r2SCAN+rVV10 predicts that Hg2SiF5 (space group Cm) has an unscreened plasma frequency along b of 0.29 eV, a plasma frequency ω_p along c of 1.68 eV and a plasma frequency maximized over polarization directions of 6.03 eV.